DFT results

Calculations on RuY₂Ge₂ (C2/m) with r²SCAN+DMFT at 600 K with a fixed double counting yield a relative DMFT spectral weight of the magnetic ions at the poorer gap edge (taken as 0 for no gap or a gap set by a wide band) of 0.00 %.

Calculations on Al₇Ag₄Ca₃ (Immm) with DFT-r2SCAN yield an enthalpy of formation of -0.26 eV atom⁻¹.

With DFT-r2SCAN, we obtain for Ga₁₂IrSc₄ (111) (Im3̄m) a surface formation energy of 1.14 J/m2.

With DFT-r2SCAN, we obtain for anti-Ruddlesden–Popper Bi₂Ca₄O an incompressibility of 49 GPa.

With DFT-r2SCAN, we obtain for Ba₂O₅S (213) (I4/mcm) (remark: perhaps lowered by a distortion) a surface formation energy of 0.31 J/m2.

Calculations on ZnCs₂Te (Fm3̄m) with r²SCAN+rVV10 yield a shear modulus of elasticity of 6 GPa and a Young's modulus of 17 GPa.

With DFT-r2SCAN, we obtain for FeCs₃O₃ (P2₁/c) a mean atomic volume of 23.8 Å^3/atom.

Calculations on MgSrBaTeO₆ (F4̄3m) with DFT-r2SCAN yield an enthalpy of formation of -2.54 eV atom⁻¹.

Calculations on Ga₄As₃P (P4̄3m) with r²SCAN+rVV10 yield a magnetic moment of 0.00 μB/atom.

With DFT-r2SCAN, we obtain for Sn₃Co₂S₃ (101̄1) (R3̄) (ISPIN = 1) (remark: may be polar) a surface formation energy of 0.91 J/m2.

Calculations on sillenite-type Bi₁₂GeO₂₀ with DFT-HSE06 yield a calculated band gap of 3.62 eV. Experimentally, it has an optical gap of 3.0 eV (approximate absorption edge).

Calculations on Ir₃Ba₂O₈ (C2/m) with DFT-r2SCAN yield an enthalpy of formation of -1.57 eV atom⁻¹.

Calculations on BeMgSe₂ (102) (I4̄2d) with DFT-r2SCAN yield a surface formation energy of 0.50 J/m2.

With DFT-r2SCAN, we obtain for MoCr₃La₂Sr₂O₁₂ (C2/m) (remark: not an altermagnet) a maximum spin polarization of the current over all directions of 0.00 %, a largest altermagnetic band splitting of 0.00 eV and an average altermagnetic spin splitting of 0.000 eV.

With a photovoltaic cell's simulation (drift-diffusion, with HSE06's gap and AMSET on r²SCAN's bands), we obtain for NdMgAsO (P4/nmm) a power conversion efficiency under 450 nm laser illumination of 28.13 %, a fill factor under 450 nm laser illumination of 73 %, an Isc per watt of incident laser power at 450 nm of 288 mA/W and an open-circuit voltage (VOC) at a laser wavelength of 450 nm of 1.34 V.

Calculations on Sr4Fe3O10 (I4/mmm) with PBEsol+DMFT at 600 K, paramagnetic yield a largest equal-time local moment ⟨m_z²⟩^(1/2) from dynamical mean-field theory (DMFT) of 4.02 μ_B, a largest long-lived local moment of the paramagnet along a single axis from dynamical mean-field theory of 3.88 μ_B and a DMFT band gap in the paramagnetic phase of 0.0 eV.